- ZnAl3 [C2/m], (010) surface, 4.2 Å film: r²SCAN density of states within about 0.2 eV of the Fermi level 0.382 states/eV per atom
- MgZrSb [I4/mmm], (001) surface, 7.4 Å film: HSE06 density of states within about 0.2 eV of the Fermi level 0.453 states/eV per atom
- YPt2Si(100) slab [Pnma], 10.9 Å film: PBEsol density of states within about 0.2 eV of the Fermi level 0.604 states/eV per atom
- Ba2Ga3Si(11-20) slab [P-6m2], 6.5 Å film: r2SCAN+SOC density of states within about 0.2 eV of the Fermi level 0.674 states/eV per atom
- TaPt [P4/mmm]: r2SCAN+SOC density of states within about 0.2 eV of the Fermi level 0.498 states/eV per atom, mean Fermi velocity 6.726 10⁵ m/s
- VPdTe4 [Cm], two-dimensional structure, 2 layers: rVV10 density of states within about 0.2 eV of the Fermi level 0.699 states/eV per atom, spin polarisation near the Fermi level 35.53 %, largest spin moment on one atom 1.046 μB
- ScBN2 [C2/m]: rev-vdW-DF2 density of states within about 0.2 eV of the Fermi level 0.106 states/eV per atom
- La3GaO(010) slab [C2/m], 8.7 Å film: r2SCAN+D3(BJ)-ATM density of states within about 0.2 eV of the Fermi level 0.874 states/eV per atom
- Ba2SnBi2(100) slab [P4/mbm], 8.4 Å film: PBEsol (remark: doubtful) density of states within about 0.2 eV of the Fermi level 0.545 states/eV per atom
- TiPdNiAu, (100)-oriented film, about 8 Å thick, with Cd for the outermost Au: r²SCAN (remark: doubtful: the cells may be in different spin or electronic states, so their differences needn't come from the stated change) density of states within about 0.2 eV of the Fermi level 0.628 states/eV per atom
- WPt5 [Cmmm]: PBEsol density of states within about 0.2 eV of the Fermi level 0.922 states/eV per atom, shear modulus (Hill average) 101.8 GPa, Young's modulus (Hill average) 273.6 GPa, Poisson's ratio (Hill average) 0.344, longitudinal speed of sound in a polycrystal 4.486 km/s, transverse speed of sound in a polycrystal 2.187 km/s
- Y2PdAg(110) slab [P4/mmm], 19.8 Å film: PBEsol (remark: doubtful) density of states within about 0.2 eV of the Fermi level 0.728 states/eV per atom
- Co5Pd(11-20) slab [P-3m1], 7.6 Å film: PBEsol density of states within about 0.2 eV of the Fermi level 1.031 states/eV per atom, spin polarisation near the Fermi level -72.79 %, largest spin moment on one atom 1.952 μB
- CoCu3Al6 [P3m1], (11-20) surface, 4.1 Å film: HSE06 density of states within about 0.2 eV of the Fermi level 0.387 states/eV per atom
- Pd2CuSn4 [R-3m]: vdW-DF3-opt1 density of states within about 0.2 eV of the Fermi level 0.379 states/eV per atom
- YZnRhGe2 [I-4m2], (100) surface, 6.0 Å film: r²SCAN (remark: doubtful) density of states within about 0.2 eV of the Fermi level 0.510 states/eV per atom
- AgZnTe2 [I-42d]: PBEsol+D3 density of states within about 0.2 eV of the Fermi level 0.654 states/eV per atom
- Li2CdTl(110) slab [F-43m], 7.1 Å film: PBEsol density of states within about 0.2 eV of the Fermi level 0.394 states/eV per atom
- Sc2Pd2Ge3 [Cmcm], (010) surface, 8.8 Å film: r²SCAN density of states within about 0.2 eV of the Fermi level 0.531 states/eV per atom
- TaMo10(100) slab [C2/m], 11.2 Å film: HSE06 density of states within about 0.2 eV of the Fermi level 0.535 states/eV per atom
- LaPt3Al2(110) slab [Cmcm], 19.0 Å film: rev-vdW-DF2 density of states within about 0.2 eV of the Fermi level 0.478 states/eV per atom
- Ta2Al(001) slab [I4_1/amd], 19.4 Å film: HSE06 density of states within about 0.2 eV of the Fermi level 0.407 states/eV per atom
- Fe2Co3, (0001)-oriented film, about 10 Å thick ({111} on the underlying cubic axes), with Ni for the outermost Fe: LDA density of states within about 0.2 eV of the Fermi level 1.247 states/eV per atom, spin polarisation near the Fermi level -71.62 %, largest spin moment on one atom 1.590 μB
- Sc3GeS2 [Immm]: WC density of states within about 0.2 eV of the Fermi level 0.324 states/eV per atom